Calculated properties

PbSnO₂ in P2₁/m, atomically thin sheet, number of layers: 1 by DFT (LDA) => electron affinity 2.26 eV
Zr3Al, (0001) film, about 10 Å thick, with Hf for the outermost Zr by WC => calculated bandgap 0.00 eV
AuAg₃ in P6₃/mmc by MACE-MPA-0 (machine-learned potential) => ΔHf -0.04 eV atom⁻¹
2H-molybdenum ditelluride, atomically thin sheet, N = 2 layers by DFT (LDA) => E_vac − E_VBM 5.06 eV [measured: MoTe2 (P63/mmc): ionisation energy 4.9 eV ((0001) face, photoemission)]
Bi2Te2Se in R3m, neutral Bi vacancy (next to 3 Se and 3 Te), 35-atom cell by PBE+D3(BJ) => average displacement of first-nearest-neighbor atoms away from the defect site 0.065 Å, maximum host-atom displacement 0.202 Å
copper(II) selenide in P4/nmm, atomically thin sheet, N = 4 layers by DFT (LDA) => work function 5.73 eV
rutile GeO2 in P42/mnm, (001) surface, 7.3 Å film by HSE06@PBE => electron affinity 6.49 eV
(1 0 0) ordered Si₀.₅Ge₀.₅O₂ surface in P4̄2₁m, film 8.7 angstroms in thickness by HSE06@PBE => calculated bandgap 4.60 eV
C16 Al₂Cu, neutral interstitial H (Hᵢ), Al-rich case, periodic cell with 24 atoms by PBE+D3 (remark: doubtful: it includes the strain energy of another functional's geometry) => formation energy E_f 0.23 eV
wurtzite aluminum nitride in P6₃mc, C at the N position (C_N), +0.75% biaxial strain in the (0001) plane, 1/18 doping by DFT-PBEsol => largest local spin magnetic moment μ_spin 0.276 μB
(0 1 0) CrB-type YGe surface in Cmcm, film 21.5 angstroms in thickness by DFT-PBE => mean NN distance 2.846 Å, separation of the film's two opposite outermost atomic planes 18.91 Å, shortest interatomic contact 2.693 Å
(1 0 1) L10 NiFe surface, film 12.3 angstroms in thickness by r2SCAN+rVV10 => DOS within ~0.2 eV of EF 0.716 states/eV per atom, spin polarisation in the vicinity of the Fermi level -59.34 %, largest local spin magnetic moment μ_spin 3.119 μB